Simulation summary

- gas-phase dissociation C2F5CN⁻ (much stretched) → CF3CFCN + F⁻, parent molecule: pentafluoropropionitrile: ωB97M-V//ωB97X-D3(BJ) (remark: not checked against measurements) ΔE of dissociation at 0 K 1.63 eV
- the gas-phase dissociation RhH(CO)3⁻ → Rh(CO)3 + H⁻: ωB97M-V//ωB97X-D3(BJ) (remark: not checked against measurements) ΔE of dissociation at 0 K 3.30 eV
- the gas-phase dissociation HfCl3(NH3)⁺ → HfCl3 + NH3⁺: ωB97M-V//ωB97X-D3(BJ) (remark: not checked against measurements) ΔE of dissociation at 0 K 5.29 eV
- gas-phase dissociation SnH2Me2⁺ → SnH2Me⁺ + CH3: ωB97M-V//ωB97X-D3(BJ) (remark: not checked against measurements) ΔE of dissociation at 0 K 0.87 eV
- reaction PdOCl⁺(g) → PdO⁺(g) + Cl(g): ωB97M-V//ωB97X-D3(BJ) (remark: not checked against measurements; spin-contaminated) ΔE of dissociation at 0 K 1.15 eV
- the gas-phase dissociation BCl2(dmae)⁺ → BCl(dmae) + Cl⁺, dmae: 2-dimethylaminoethoxo: ωB97M-V//ωB97X-D3(BJ) (remark: not checked against measurements) ΔE of dissociation at 0 K 9.02 eV
- gas-phase dissociation SiMe2F2⁺ → SiMeF2 + CH3⁺: ωB97M-V//ωB97X-D3(BJ) (remark: not checked against measurements) ΔE of dissociation at 0 K 3.44 eV
- the gas-phase dissociation SiCl⁻ → Si + Cl⁻: ωB97M-V//ωB97X-D3(BJ) (remark: not checked against measurements) ΔE of dissociation at 0 K 1.99 eV
- the gas-phase dissociation MnCl2⁺ → MnCl + Cl⁺: ωB97M-V//ωB97X-D3(BJ) (remark: not checked against measurements) ΔE of dissociation at 0 K 6.83 eV
- gas-phase unimolecular decomposition of the RhH(CO)3 cation to the RhH(CO)2 cation and neutral CO: ωB97M-V//ωB97X-D3(BJ) (remark: not checked against measurements) ΔE of dissociation at 0 K 1.07 eV
- gas-phase dissociation CoMe⁻ → Co + CH3⁻: ωB97M-V//ωB97X-D3(BJ) (remark: not checked against measurements; the double hybrid and the other functionals disagree; a ground state's spin is unsure) ΔE of dissociation at 0 K 3.06 eV
- gas-phase dissociation Ru(CO)4(SMe2)⁺ → Ru(CO)3(SMe2) + CO⁺: ωB97M-V//ωB97X-D3(BJ) (remark: not checked against measurements) ΔE of dissociation at 0 K 8.74 eV
- gas-phase dissociation GeMe3(acac)⁻ → GeMe3⁻ + acac, acac: acetylacetonato: ωB97M-V//ωB97X-D3(BJ) (remark: not checked against measurements; the ion is at best metastable) ΔE of dissociation at 0 K 2.12 eV
- gas-phase dissociation NHEt⁻ → NEt⁻ + H, parent molecule: ethylaminyl radical: ωB97M-V//ωB97X-D3(BJ) (remark: not checked against measurements) ΔE of dissociation at 0 K 3.94 eV
- gas-phase unimolecular decomposition of the HfF(NH2) cation to the HfF cation and neutral NH2: ωB97M-V//ωB97X-D3(BJ) (remark: not checked against measurements; spin-contaminated) ΔE of dissociation at 0 K 4.53 eV
- reaction ScCl2(NCO)⁺(g) → ScCl(NCO)⁺(g) + Cl(g): ωB97M-V//ωB97X-D3(BJ) (remark: not checked against measurements) ΔE of dissociation at 0 K 1.48 eV